Simulation summary

formula  case  theory  remark  dTS(Ru–O) of the bond cleaved in the reaction [angstrom]  lower bound on the imaginary frequency of the transition state [cm-1]  ZPE correction to the transition-state energy, relative to the separated reactants [eV]
bare TiN(100)  reaction RuO4 → RuO2* + O* + O* (in which further bonds part too), 1.16 nm² cell  r²SCAN+rVV10  other bonds change too  2.93  162  -0.02